DFT results

Formula, Space group, Method, Result
CePd2Al3, P6/mmm, DFT-r2SCAN, plasma frequency 4.02 eV; rms Fermi velocity 4.29 ×10⁵ m/s; resistivity times mean free path 15.5 ×10⁻¹⁶ Ω m²; lowest plasma frequency 3.73 eV; highest plasma frequency 4.56 eV; resistivity times mean free path along best axis 14.8 ×10⁻¹⁶ Ω m²
Tl3Tm2BiSe6, C2/m, r²SCAN+rVV10 shifted to the HSE06 gap, refractive index at long wavelengths 3.07; electronic permittivity 9.40; refractive index at 589 nm 3.66; birefringence at long wavelengths 0.102; birefringence at 589 nm 0.200; onset of direct absorption at 1 per μm 2.11 eV
PtPdHf2, Amm2, DFT-r2SCAN, mean Bader charge (Hf) 1.76 e; mean Bader charge (Pd) -1.55 e; mean Bader charge (Pt) -1.97 e
NpY3Cs3Se8, R-3m, r²SCAN+rVV10, field gradient Vzz (Cs) -13.0 ×10²¹ V/m²; field gradient's asymmetry (Cs) 0.51; quadrupole coupling size (Cs) 1.08 MHz; highest NQR line (Cs) 0.225 MHz; field gradient Vzz (Y) 1.55 ×10²¹ V/m²; field gradient's asymmetry (Y) 0.11
TlSrPSe4, P21/m, r²SCAN+rVV10, field gradient Vzz (P) 0.48 ×10²¹ V/m²; field gradient's asymmetry (P) 0.81
Sr2CuGa7, P-4m2, DFT-r2SCAN, field gradient Vzz (Sr) -2.11 ×10²¹ V/m²; field gradient's asymmetry (Sr) 0.82; quadrupole coupling size (Sr) 15.6 MHz; highest NQR line (Sr) 2.45 MHz; field gradient Vzz (Cu) -2.14 ×10²¹ V/m²; field gradient's asymmetry (Cu) 0.00
Sn3AsTeSe, P21/m, r²SCAN+rVV10, reflectance (450 nm) 62 %; reflectance (550 nm) 61 %; reflectance (633 nm) 56 %; reflectance (650 nm) 56 %
C10H4O9Sr2, C2/c, r²SCAN+rVV10, hole mass (along b) 5.7 m_e; hole mass (at 5° from [10−1]) 13 m_e; hole mass (at 2° from [101]) 18 m_e
K4ZnO3, P-1, r²SCAN shifted to the HSE06 gap, refractive index at long wavelengths 1.70; electronic permittivity 2.90; refractive index at 589 nm 1.75; birefringence at long wavelengths 0.042; birefringence at 589 nm 0.058; Abbe number 19
C10H14INO3, P-1, r²SCAN+rVV10, gap slope with pressure -60.4 meV/GPa; computed gap slope with log volume 0.69 eV; computed least direct gap slope with log volume 0.51 eV; hydrostatic bulk modulus 11.4 GPa
SnAu6Cu, C2/m, DFT-r2SCAN, interband ε2 (0.5 eV) 139; interband ε2 (0.75 eV) 80; interband ε2 (1 eV) 52; interband ε2 (1.25 eV) 30; interband ε2 (1.5 eV) 20; interband ε2 (2 eV) 11
PrSc3B4O12, C2/c, DFT-r2SCAN, mean Bader charge (Pr) 2.32 e; mean Bader charge (Sc) 2.18 e; mean Bader charge (B) 2.42 e; mean Bader charge (O) -1.55 e